DFT results

polar orthorhombic Pca21 phase of ZrO2 with selenium on 3.12% of the anion sites, uniform switching with interconversion of polar and spacer layers, Zr32O62Se2 supercell, no external stress; LDA (remark: not checked against measurements); polarisation switching barrier: 100.2 meV per formula unit; energy of the polarization-reversed state with respect to the starting state, for a fixed dopant arrangement: 46.0 meV per formula unit; switched charge density along c divided by two (P_s): 62.1 μC cm⁻²
alpha-quartz SiO2 in P3221, C on Si's site next to interstitial H, net spin 1 μB at charge 0 and 0 μB at charge -1, in a metastable form at charge 0; HSE06 (remark: one charge is never the lowest (negative U); such barriers missed their lab check, and real ones can be far lower); classical electron capture barrier at charge 0 from the configuration coordinate diagram: 0.02 eV; Marcus barrier for electron capture in charge state 0: 0.03 eV; hole capture barrier from Marcus theory (initial charge state -1): 0.36 eV
amorphous Ga-Zn mixed oxide with a molar Ga-to-Zn ratio of 5:1, Ga atom (bonded to 4 O at 1.81 to 1.86 Å) (the lower in coupling of 2 such), defect-free quenched configuration #4; LAK on r2SCAN geometries (remark: such values missed their lab check; a learned potential made the glass); ⁷¹Ga C_Q: -21.4 MHz
Ar at the Σ5 (310)[001] symmetric tilt grain boundary in bcc Mo, one solute atom per 0.78 nm²; RPBE (remark: only its sign in r2SCAN was checked against measurements); effect of solute on work of separation, per solute atom, Rice-Wang (positive = cohesion-enhancing, negative = embrittling), ground-state solute site on either fracture surface: -6.77 eV
isolated Mg adatom at the B-type step (triangular microfacet) on Rh(111); transition-state theory on r2SCAN+rVV10 with PBEsol's prefactor (remark: this method missed its lab check on barriers; the slab's magnetism may be an artefact); terrace diffusion hop rate per path at 25 °C: 7e+10 s⁻¹
Pca2₁ ZrO2 with 6.25% Lu on cation sites, compensated by vacancies on 1.56% of O sites, film constrained in plane to the (111) net of the polar phase, biaxially strained by +2%, own lowest-energy orientation, alloy modeled by one Zr30Lu2O63 SQS; HSE06 on r2SCAN+rVV10 geometries (remark: not checked against measurements); relative energy with respect to the ferroelectric Pca2_1 film: 0.0 meV per formula unit
CH3CH(CH3)OH(ads) → CH3C(CH3)OH(ads) + H(ads) on Ru(0001) at a Cl precoverage of 5.9 nm⁻², 1.02 nm² surface supercell; optB88-vdW//rev-vdW-DF2 (remark: the same calculation in rev-vdW-DF2 missed its lab check on clean surfaces' barriers; the barrier may be too high, as the path starts above the reactants' lowest state; the barrier may be too low, as DFT didn't follow the whole path); forward activation barrier from the adsorbed reactant: 1.49 eV; apparent activation energy relative to the gas-phase reactant: 0.34 eV
amorphous Ga-Zn mixed oxide with a molar Ga-to-Zn ratio of 2:1, O atom (bonded to 2 Ga and 1 Zn at 1.80 to 1.97 Å), defect-free quenched configuration #4; LAK on r2SCAN geometries (remark: such values missed their lab check; a learned potential made the glass); ¹⁷O QCC (C_Q): 4.88 MHz